Calculated properties

[r2SCAN+rVV10] CsAuSe (Cmcm): Au–Se nearest-neighbor distance = 2.43 Å, Cs–Se nearest-neighbor distance = 3.60 Å
[r2SCAN] Pt7InBi2P2 (I4/mmm): Pt–P nearest-neighbor distance = 2.29 Å, Pt–In nearest-neighbor distance = 2.79 Å, Pt–Bi nearest-neighbor distance = 2.84 Å
[r2SCAN] YbOsO3 (Cmcm): Os–O nearest-neighbor distance = 1.99 Å, Yb–O nearest-neighbor distance = 2.31 Å
[r2SCAN] Y4IrSe3 (Cmmm): Y–Ir nearest-neighbor distance = 2.74 Å, Y–Se nearest-neighbor distance = 2.91 Å
[r2SCAN+rVV10] Ba5Sb3Cl (P63/mcm): Ba–Cl nearest-neighbor distance = 3.24 Å, Ba–Sb nearest-neighbor distance = 3.47 Å
[r2SCAN] La6ON5 (C2/m): La–N nearest-neighbor distance = 2.59 Å, La–O nearest-neighbor distance = 2.66 Å
[r2SCAN+rVV10] CuSeO3 (C2/m): Se–O nearest-neighbor distance = 1.70 Å, Cu–O nearest-neighbor distance = 1.92 Å
[r2SCAN] YRh5InAs2 (P4/mmm): Rh–As nearest-neighbor distance = 2.37 Å, Rh–In nearest-neighbor distance = 2.81 Å, shortest Rh–Rh bond length = 2.81 Å, Y–Rh nearest-neighbor distance = 3.18 Å
[r2SCAN] SmBiW2O9 (Pnma): W–O nearest-neighbor distance = 1.77 Å, Bi–O nearest-neighbor distance = 2.22 Å, Sm–O nearest-neighbor distance = 2.31 Å
[r2SCAN] NiCu4Al5 (C2/m): Cu–Al nearest-neighbor distance = 2.38 Å, Ni–Al nearest-neighbor distance = 2.44 Å
[r2SCAN+rVV10] KCeGaS4 (P21/m): Ga–S nearest-neighbor distance = 2.22 Å, Ce–S nearest-neighbor distance = 2.73 Å, K–S nearest-neighbor distance = 3.09 Å
[r2SCAN] NaLa2AlS5 (Cmc21): Al–S nearest-neighbor distance = 2.24 Å, Na–S nearest-neighbor distance = 2.70 Å, La–S nearest-neighbor distance = 2.83 Å
[r2SCAN] Na3DyBi2S6 (C2/m): Dy–S nearest-neighbor distance = 2.76 Å, Bi–S nearest-neighbor distance = 2.82 Å, Na–S nearest-neighbor distance = 2.90 Å
[r2SCAN] Fe2Rh3Pt3 (Pmmm): Fe–Rh nearest-neighbor distance = 2.68 Å, Rh–Pt nearest-neighbor distance = 2.69 Å, shortest Pt–Pt bond length = 2.71 Å
[r2SCAN] Rh2CuSn (P4/mmm): Rh–Cu nearest-neighbor distance = 2.67 Å, Rh–Sn nearest-neighbor distance = 2.67 Å
[r2SCAN] CaIn (Pm-3m): Ca–In nearest-neighbor distance = 3.32 Å
[r2SCAN+U] SmMn7O12 (Im-3): Mn–O nearest-neighbor distance = 1.94 Å, Sm–O nearest-neighbor distance = 2.62 Å
[r2SCAN] Zr2Au3Al5 (Cmc21): Au–Al nearest-neighbor distance = 2.51 Å, Zr–Au nearest-neighbor distance = 2.80 Å, Zr–Al nearest-neighbor distance = 2.95 Å
[r2SCAN] Ba2Mn2PuN6 (R-3m): Mn–N nearest-neighbor distance = 1.69 Å, Pu–N nearest-neighbor distance = 2.23 Å, Ba–N nearest-neighbor distance = 3.02 Å
[r2SCAN+rVV10] RbTmGeTe3 (P21/m): Ge–Te nearest-neighbor distance = 2.66 Å, Tm–Te nearest-neighbor distance = 3.00 Å, Rb–Te nearest-neighbor distance = 3.61 Å
[r2SCAN+rVV10] C12H13Cl3O (P21): C–H nearest-neighbor distance = 1.08 Å, C–O nearest-neighbor distance = 1.22 Å, shortest C–C bond length = 1.38 Å, C–Cl nearest-neighbor distance = 1.81 Å
[r2SCAN+rVV10] C10H6Cl3NO2S (P-1): C–H nearest-neighbor distance = 1.09 Å, C–O nearest-neighbor distance = 1.21 Å, C–N nearest-neighbor distance = 1.30 Å, shortest C–C bond length = 1.38 Å, N–S nearest-neighbor distance = 1.62 Å, C–Cl nearest-neighbor distance = 1.69 Å
[r2SCAN] KAmHfZrO6 (Cm): Zr–O nearest-neighbor distance = 1.99 Å, Hf–O nearest-neighbor distance = 2.03 Å, Am–O nearest-neighbor distance = 2.33 Å, K–O nearest-neighbor distance = 2.71 Å
[r2SCAN+rVV10] Th2H2TeSe2 (R-3m): Th–H nearest-neighbor distance = 2.38 Å, Th–Se nearest-neighbor distance = 2.90 Å, H–Te nearest-neighbor distance = 3.16 Å